Calculated properties

Formula & Symmetry & Case & Functional & Result \\
\hline
Fe$_5$Co$_4$Si$_3$ & Imm2 & - & r²SCAN & density of electronic states g(E) within roughly 0.4 eV on either side of the Fermi level 0.349 states/eV per atom; spin polarization P close to the Fermi level 19.83 %; maximum atom-resolved spin moment 2.926 Bohr magnetons \\
Hf2Zr2CrN5 & Immm & spins alternating (001) planes & r²SCAN & density of electronic states g(E) within roughly 0.4 eV on either side of the Fermi level 0.319 states/eV per atom; maximum atom-resolved spin moment 2.783 Bohr magnetons; E − E(FM start) 1.77 meV per Cr atom \\
Ti2WMoSe8 & Cm & - & HSE & density of electronic states g(E) within roughly 0.4 eV on either side of the Fermi level 0.350 states/eV per atom \\
Mn3AuN & P-4m2 & - & GGA-PBEsol & density of electronic states g(E) within roughly 0.4 eV on either side of the Fermi level 0.906 states/eV per atom; maximum atom-resolved spin moment 2.936 Bohr magnetons \\
TiRh$_4$Zn$_2$Ge & I4mm & - & GGA-PBEsol & density of electronic states g(E) within roughly 0.4 eV on either side of the Fermi level 0.337 states/eV per atom; G$_H$ 75.66 GPa; Young's modulus (Voigt–Reuss–Hill average) 203.2 GPa; highest phonon frequency at q = 0 for the cell used in the calculation 291.6 cm⁻¹; total energy with respect to the P4/mmm configuration with 100% unlike-atom pairs -5.006 meV/atom; Poisson's ratio (Voigt–Reuss–Hill average) 0.343 \\
Ta$_8$Ru$_3$Zn & P4/mmm & - & r²SCAN+SOC & density of electronic states g(E) within roughly 0.4 eV on either side of the Fermi level 0.714 states/eV per atom \\
Hf$_2$ZrMo$_3$N$_6$ & P-62m & - & DFT-LDA & density of electronic states g(E) within roughly 0.4 eV on either side of the Fermi level 0.303 states/eV per atom \\
CrWN$_2$ & Cm & -1.5% biaxial strain in the (001) plane & TM & density of electronic states g(E) within roughly 0.4 eV on either side of the Fermi level 0.423 states/eV per atom; maximum atom-resolved spin moment 2.272 Bohr magnetons \\
Ti3Nb2V2N7 & R3m & +2.25% biaxial strain in the (0001) plane, other dimensions held & GGA-PBEsol & density of electronic states g(E) within roughly 0.4 eV on either side of the Fermi level 0.613 states/eV per atom; average in-plane stress (σ$_{xx}$ + σ$_{yy}$)/2 (tensile > 0) 14.50 GPa \\
Ti$_2$Nb$_2$CoAl$_7$ & Imm2 & - & TASK & density of electronic states g(E) within roughly 0.4 eV on either side of the Fermi level 0.458 states/eV per atom; spin polarization P close to the Fermi level -10.10 %; maximum atom-resolved spin moment 1.674 Bohr magnetons \\
Hf3Ru2Ni & P4/mmm & - & r²SCAN & density of electronic states g(E) within roughly 0.4 eV on either side of the Fermi level 0.599 states/eV per atom \\
CrRu$_2$MgZn & Pmmn & +0.75% biaxial strain in the (100) plane & GGA-PBEsol & density of electronic states g(E) within roughly 0.4 eV on either side of the Fermi level 0.792 states/eV per atom; E$_{strained}$ − E$_{unstrained}$ 1.156 meV/atom; average in-plane stress (σ$_{xx}$ + σ$_{yy}$)/2 (tensile > 0) 1.600 GPa \\